Formula, Space group, Functional, Static permittivity, lab value
VO₂(ClO₂), P1, r2SCAN+rVV10, 15.0, -
forsterite (Mg2SiO4), Pnma, HSE06, 7.1, "static permittivity 6.22 (forsterite, 298 K)"